formula, space group, method, average nearest-neighbor distance around Fe (CN = 14) [Å]
Sc4Fe3RuIn4, "Imm2, orthorhombic", PBEsol, 2.982